Relaxed structures from a DFT study of interstitial O in In3AlAs4 (P-43m)

They can include metastable forms and reference structures, such as a clean host or a free molecule. Learned potentials proposed many of the starting structures, and made any amorphous part.

A periodic cell (Al6As24In18O), relaxed in HSE06 with forces of up to 0.24 eV/Å left:
49
Lattice="-5.9727 -5.9727 5.9727 -5.9727 5.9727 5.9727 -5.9727 0 -11.9455" pbc="T T T"
As -7.43 1.435 -7.452
In -8.815 -2.842 -5.983
Al -5.96 0.061 -6.02
In -8.985 2.964 -5.997
O -11.382 -4.774 -5.362
As -10.523 1.417 -4.552
As -4.562 1.484 -4.608
As -7.313 -1.331 -4.519
As -10.194 -4.169 -4.209
In -3.096 -0.037 -3.098
In -5.977 -2.979 -2.97
In -8.955 0.026 -2.992
In -11.976 2.954 -3.013
In -11.955 -2.83 -2.835
As -4.553 -1.44 -1.432
As -13.404 1.425 -1.43
As -7.401 1.443 -1.442
As -10.551 4.518 -1.448
As -10.482 -1.319 -1.336
In -8.926 -2.951 0.01
Al -5.979 -0.001 -0.014
In -8.982 2.968 -0.021
Al -11.961 0.061 0.054
As -13.392 -1.447 1.409
As -7.376 -1.424 1.449
As -4.546 1.417 1.405
As -7.435 4.516 1.406
As -10.514 1.453 1.469
In -3.013 -0.032 2.948
In -5.997 2.946 2.946
In -11.947 -2.978 2.977
In -5.988 -3.031 3.003
In -8.968 -0.025 2.989
In -14.876 -0.073 3.054
As -7.544 -4.596 4.395
As -4.549 -1.454 4.543
As -10.518 -1.443 4.549
As -7.415 1.41 4.53
As -4.574 4.484 4.497
As -13.368 1.435 4.564
Al -6.165 5.866 5.795
In -8.945 -3.031 5.945
Al -11.955 -0.017 5.98
Al -5.982 -0.017 5.967
In -9 2.931 5.957
As -7.406 -1.454 7.398
As -10.535 1.401 7.412
As -7.46 4.472 7.38
In -8.983 -0.033 8.953

A periodic cell (Al6As24In18O, charge -2), relaxed in HSE06 with forces of up to 0.30 eV/Å left:
49
Lattice="-5.9727 -5.9727 5.9727 -5.9727 5.9727 5.9727 -5.9727 0 -11.9455" pbc="T T T"
In -8.977 -0.055 -8.936
As -7.385 1.419 -7.458
As -10.445 -1.502 -7.319
Al -11.92 -0.029 -5.985
Al -5.954 0.005 -6.004
In -8.968 2.897 -5.998
In -8.778 -3.169 -5.827
As -4.502 1.419 -4.569
As -10.626 -4.536 -4.547
As -7.409 -1.32 -4.542
As -10.519 1.4 -4.532
In -3.03 -0.06 -2.985
In -5.947 2.902 -2.977
In -11.891 3.057 -3.027
In -11.889 -2.913 -2.927
In -9.016 -0.052 -2.913
As -13.371 1.456 -1.614
As -4.638 -1.496 -1.501
As -10.447 4.635 -1.509
As -16.469 -1.426 -1.421
As -7.395 1.402 -1.412
As -10.656 -1.287 -1.284
In -8.934 3.049 -0.067
In -9.012 -2.913 -0.046
Al -5.947 -0.027 -0.001
Al -0.046 0.013 -0.019
Al -12.347 0.41 0.407
As -13.381 -1.611 1.434
As -7.374 -1.461 1.436
As -1.458 -1.436 1.391
O -13.389 1.44 1.441
As -4.527 1.415 1.441
As -10.328 1.455 1.436
As -7.38 4.531 1.447
In -14.756 0.146 2.799
In -12.095 2.81 2.799
In -5.929 -2.968 3.019
In -8.89 -0.018 3.001
In -5.954 2.976 3
As -7.428 -4.555 4.487
As -10.518 -1.432 4.529
As -13.38 1.439 4.641
As -7.385 1.433 4.571
In -9.004 3.007 5.924
In -8.959 -3.008 5.954
Al -11.946 0.005 6
As -7.393 -1.464 7.378
As -10.512 1.437 7.397
In -8.958 -0.023 8.898

A periodic cell (Al6As24In18O, charge +2), relaxed in HSE06 with forces of up to 0.19 eV/Å left:
49
Lattice="-5.9727 -5.9727 5.9727 -5.9727 5.9727 5.9727 -5.9727 0 -11.9455" pbc="T T T"
As -7.415 1.416 -7.468
In -8.808 -2.798 -6.054
Al -5.952 0.05 -6.022
In -8.999 2.969 -6.006
O -11.274 -4.923 -5.272
As -4.558 1.472 -4.575
As -7.338 -1.339 -4.505
As -10.521 1.42 -4.547
As -10.167 -4.192 -4.163
In -3.058 -0.045 -3.059
In -5.966 -2.977 -2.986
In -8.954 0.052 -2.976
In -11.988 2.956 -3.025
In -5.972 2.979 -2.983
In -12.015 -2.772 -2.832
As -10.554 4.51 -1.452
As -4.558 -1.429 -1.444
As -13.421 1.403 -1.416
As -7.401 1.444 -1.431
As -10.479 -1.328 -1.341
In -8.943 -2.968 0.014
Al -5.982 -0.001 -0.027
In -8.975 2.954 -0.015
Al -11.969 0.05 0.062
As -13.39 -1.471 1.409
As -7.393 -1.415 1.425
As -4.556 1.422 1.383
As -7.451 4.527 1.395
As -10.514 1.449 1.459
In -3.01 -0.005 2.909
In -6.009 2.954 2.923
In -5.989 -3.009 2.98
In -8.943 -0.021 2.993
In -14.801 -0.115 3.116
As -7.505 -4.562 4.437
As -10.53 -1.426 4.526
As -4.566 -1.429 4.535
As -7.416 1.431 4.527
As -4.582 4.473 4.472
As -13.349 1.462 4.575
Al -6.153 5.819 5.813
In -8.963 -2.999 5.946
In -9.029 2.931 5.937
Al -11.961 -0.028 5.978
Al -5.982 0.03 5.967
As -7.415 -1.425 7.377
As -10.56 1.397 7.397
As -7.487 4.451 7.375
In -9.013 -0.013 8.953

A periodic cell (Al6As24In18O, charge +2, net moment 2 μB), relaxed in HSE06 with forces of up to 0.34 eV/Å left:
49
Lattice="-5.9727 -5.9727 5.9727 -5.9727 5.9727 5.9727 -5.9727 0 -11.9455" pbc="T T T"
As -7.459 1.411 -7.442
In -8.76 -2.828 -6.084
Al -5.97 0.065 -6.021
In -9.027 2.963 -6.014
O -11.246 -4.907 -5.249
As -10.535 1.415 -4.562
As -4.57 1.474 -4.581
As -7.325 -1.345 -4.499
As -10.159 -4.144 -4.153
In -3.07 -0.028 -3.061
In -11.986 2.963 -3.054
In -8.966 0.043 -2.997
In -5.973 2.986 -2.977
In -12.053 -2.804 -2.784
As -13.389 1.404 -1.469
As -10.583 4.536 -1.467
As -4.554 -1.43 -1.434
As -7.413 1.444 -1.45
As -10.466 -1.334 -1.346
In -8.944 -2.961 0.028
Al -5.991 -0.002 -0.024
Al -11.966 0.059 0.03
In -8.967 2.978 -0.026
As -13.399 -1.449 1.374
As -7.387 -1.419 1.442
As -4.572 1.424 1.392
As -10.509 1.451 1.441
As -7.445 4.534 1.405
In -3.036 -0.019 2.921
In -6.022 2.947 2.932
In -5.996 -3.018 2.985
In -8.962 -0.017 2.975
In -11.925 2.986 2.988
In -14.746 -0.149 3.164
As -7.509 -4.571 4.434
As -4.562 -1.452 4.547
As -10.522 -1.426 4.534
As -7.414 1.408 4.531
As -4.589 4.494 4.48
As -13.335 1.47 4.59
Al -6.145 5.859 5.813
In -8.967 -3.023 5.946
In -9.006 2.924 5.939
Al -11.944 -0.031 5.996
Al -5.987 -0.011 5.969
As -7.416 -1.449 7.389
As -10.545 1.417 7.401
As -7.479 4.492 7.365
In -9.017 -0.024 8.936

A periodic cell (Al6As24In18O, charge +1, net moment 1 μB), relaxed in DD-RSH-CAM with forces of up to 0.18 eV/Å left:
49
Lattice="-5.9727 -5.9727 5.9727 -5.9727 5.9727 5.9727 -5.9727 0 -11.9455" pbc="T T T"
As -7.419 1.433 -7.467
In -8.798 -2.81 -6.071
Al -5.97 0.057 -6.035
In -8.999 2.965 -6.009
O -11.287 -4.896 -5.269
As -10.533 1.414 -4.558
As -4.574 1.446 -4.589
As -7.339 -1.345 -4.504
As -10.204 -4.187 -4.163
In -3.064 -0.035 -3.075
In -5.962 -2.972 -2.96
In -8.972 0.04 -2.977
In -11.977 2.962 -3.027
In -5.969 2.98 -2.994
In -11.996 -2.757 -2.842
As -10.553 4.543 -1.467
As -4.554 -1.422 -1.427
As -13.406 1.403 -1.429
As -7.399 1.435 -1.435
As -10.491 -1.31 -1.318
In -8.954 -2.971 0.015
Al -5.988 -0.007 -0.014
In -8.971 2.974 -0.023
Al -11.96 0.07 0.067
As -13.37 -1.472 1.385
As -7.395 -1.422 1.434
As -4.561 1.408 1.4
As -7.429 4.53 1.399
As -10.518 1.466 1.461
In -3.001 -0.022 2.928
In -6.005 2.946 2.936
In -6.005 -3.028 2.985
In -8.969 -0.023 2.984
In -14.777 -0.099 3.07
As -7.508 -4.592 4.436
As -10.527 -1.437 4.542
As -4.58 -1.439 4.541
As -7.416 1.411 4.526
As -4.589 4.488 4.492
As -13.345 1.449 4.59
Al -6.141 5.852 5.822
In -8.963 -3.028 5.942
In -9.009 2.928 5.939
Al -11.944 -0.024 5.985
Al -5.995 0.009 5.965
As -7.429 -1.429 7.369
As -10.548 1.407 7.402
As -7.465 4.47 7.37
In -9.007 -0.027 8.948

A periodic cell (Al6As24In18O), relaxed in DD-RSH-CAM with forces of up to 0.25 eV/Å left:
49
Lattice="-5.9727 -5.9727 5.9727 -5.9727 5.9727 5.9727 -5.9727 0 -11.9455" pbc="T T T"
As -7.426 1.431 -7.452
In -8.817 -2.843 -5.982
Al -5.961 0.063 -6.022
In -8.983 2.962 -5.997
O -11.381 -4.776 -5.361
As -10.528 1.413 -4.556
As -4.566 1.482 -4.613
As -7.307 -1.328 -4.524
As -10.212 -4.183 -4.228
In -3.098 -0.038 -3.097
In -5.978 -2.981 -2.97
In -8.954 0.023 -2.994
In -11.976 2.951 -3.011
In -11.952 -2.829 -2.838
As -4.559 -1.435 -1.425
As -13.402 1.419 -1.427
As -7.397 1.438 -1.439
As -10.557 4.52 -1.441
As -10.486 -1.314 -1.332
In -8.924 -2.95 0.008
Al -5.979 0.002 -0.011
In -8.981 2.967 -0.021
Al -11.963 0.063 0.053
As -13.384 -1.446 1.403
As -7.37 -1.419 1.446
As -4.549 1.415 1.404
As -7.43 4.523 1.402
As -10.517 1.448 1.466
In -3.013 -0.034 2.948
In -5.997 2.951 2.949
In -11.945 -2.977 2.978
In -5.988 -3.031 3.005
In -14.883 -0.078 3.047
In -8.967 -0.027 2.99
As -7.537 -4.604 4.401
As -4.556 -1.45 4.548
As -7.41 1.409 4.535
As -4.577 4.493 4.508
As -10.522 -1.437 4.556
As -13.37 1.427 4.563
Al -6.153 5.874 5.807
In -8.943 -3.033 5.944
Al -11.956 -0.013 5.98
Al -5.983 -0.016 5.967
In -8.998 2.934 5.957
As -7.402 -1.45 7.391
As -10.538 1.398 7.409
As -7.45 4.479 7.378
In -8.982 -0.035 8.953

A periodic cell (Al6As24In18O, charge -2), relaxed in DD-RSH-CAM with forces of up to 0.28 eV/Å left:
49
Lattice="-5.9727 -5.9727 5.9727 -5.9727 5.9727 5.9727 -5.9727 0 -11.9455" pbc="T T T"
In -8.976 -0.062 -8.932
As -7.379 1.417 -7.46
As -10.442 -1.506 -7.304
Al -11.918 -0.03 -5.986
Al -5.95 0.007 -6.009
In -8.967 2.898 -6.004
In -8.768 -3.176 -5.816
As -10.633 -4.539 -4.552
As -4.504 1.417 -4.577
As -7.404 -1.311 -4.546
As -10.519 1.396 -4.537
In -3.035 -0.062 -2.987
In -5.944 2.903 -2.977
In -11.883 3.061 -3.027
In -11.881 -2.906 -2.924
In -9.021 -0.058 -2.91
As -13.359 1.453 -1.612
As -4.651 -1.502 -1.509
As -10.442 4.652 -1.513
As -16.476 -1.426 -1.42
As -7.394 1.398 -1.411
As -10.667 -1.274 -1.271
In -9.014 -2.907 -0.05
In -8.936 3.052 -0.073
Al -5.945 -0.029 -0.006
Al -0.048 0.01 -0.021
Al -12.371 0.439 0.431
As -13.372 -1.606 1.424
As -7.366 -1.458 1.432
As -10.331 1.45 1.428
As -4.528 1.404 1.439
As -7.378 4.531 1.445
O -13.403 1.454 1.455
In -14.748 0.155 2.791
In -12.107 2.802 2.791
In -5.926 -2.968 3.022
In -8.894 -0.025 3.001
In -5.955 2.969 2.997
As -7.426 -4.562 4.487
As -10.523 -1.431 4.539
As -13.378 1.434 4.649
As -7.384 1.426 4.573
In -9.007 3.007 5.917
In -8.957 -3.013 5.956
Al -11.944 0.006 6.005
As -7.388 -1.462 7.374
As -10.51 1.433 7.397
As -7.429 4.535 7.358
In -8.956 -0.027 8.902

A periodic cell (Al6As24In18O, charge +2), relaxed in DD-RSH-CAM with forces of up to 0.16 eV/Å left:
49
Lattice="-5.9727 -5.9727 5.9727 -5.9727 5.9727 5.9727 -5.9727 0 -11.9455" pbc="T T T"
As -7.414 1.412 -7.475
In -8.818 -2.807 -6.04
Al -5.957 0.049 -6.033
In -8.993 2.964 -6.009
O -11.276 -4.911 -5.272
As -4.566 1.464 -4.583
As -7.329 -1.332 -4.506
As -10.523 1.418 -4.55
As -10.18 -4.204 -4.174
In -3.059 -0.046 -3.062
In -5.972 -2.982 -2.983
In -8.953 0.049 -2.974
In -11.991 2.95 -3.021
In -5.974 2.978 -2.987
In -11.999 -2.777 -2.839
As -10.559 4.511 -1.45
As -4.565 -1.422 -1.438
As -13.421 1.4 -1.411
As -7.395 1.44 -1.428
As -10.483 -1.32 -1.329
In -8.944 -2.972 0.01
Al -5.984 0.003 -0.027
In -8.976 2.953 -0.016
Al -11.974 0.05 0.065
As -13.385 -1.471 1.404
As -7.387 -1.409 1.42
As -4.563 1.421 1.379
As -7.445 4.536 1.387
As -10.518 1.443 1.459
In -3.014 -0.008 2.904
In -6.008 2.96 2.925
In -5.988 -3.01 2.983
In -8.941 -0.025 2.998
In -14.811 -0.106 3.103
As -7.499 -4.572 4.441
As -10.534 -1.423 4.532
As -4.568 -1.423 4.54
As -7.408 1.429 4.533
As -4.586 4.484 4.484
As -13.348 1.451 4.58
Al -6.139 5.835 5.827
In -8.958 -3 5.946
In -9.029 2.932 5.936
Al -11.96 -0.022 5.976
Al -5.979 0.029 5.969
As -7.409 -1.421 7.374
As -10.561 1.394 7.393
As -7.476 4.459 7.369
In -9.012 -0.015 8.951

A periodic cell (Al6As24In18O, charge +2, net moment 2 μB), relaxed in DD-RSH-CAM with forces of up to 0.25 eV/Å left:
49
Lattice="-5.9727 -5.9727 5.9727 -5.9727 5.9727 5.9727 -5.9727 0 -11.9455" pbc="T T T"
As -7.452 1.411 -7.442
In -8.767 -2.843 -6.058
Al -5.97 0.067 -6.021
In -9.024 2.956 -6.016
O -11.261 -4.904 -5.263
As -10.538 1.412 -4.564
As -4.572 1.481 -4.59
As -7.318 -1.336 -4.504
As -10.179 -4.162 -4.176
In -3.076 -0.026 -3.068
In -8.966 0.038 -2.997
In -11.988 2.953 -3.046
In -5.975 2.986 -2.978
In -12.031 -2.817 -2.791
As -13.391 1.401 -1.46
As -10.587 4.539 -1.465
As -4.553 -1.425 -1.427
As -7.411 1.44 -1.447
As -10.47 -1.328 -1.342
In -8.938 -2.954 0.025
Al -5.987 0.003 -0.019
Al -11.966 0.056 0.03
In -8.967 2.976 -0.028
As -13.398 -1.445 1.373
As -7.378 -1.412 1.444
As -4.567 1.426 1.391
As -10.516 1.453 1.439
As -7.443 4.537 1.401
In -3.033 -0.021 2.925
In -6.019 2.949 2.933
In -5.992 -3.016 2.992
In -8.964 -0.015 2.972
In -11.931 2.989 2.99
In -14.767 -0.137 3.145
As -7.51 -4.575 4.431
As -10.526 -1.421 4.539
As -7.408 1.404 4.535
As -4.59 4.497 4.487
As -4.556 -1.452 4.555
As -13.34 1.467 4.586
Al -6.142 5.865 5.816
In -8.959 -3.021 5.947
In -9.004 2.92 5.942
Al -11.947 -0.026 5.993
Al -5.985 -0.016 5.97
As -7.409 -1.448 7.391
As -10.549 1.414 7.403
As -7.472 4.494 7.365
In -9.012 -0.027 8.938
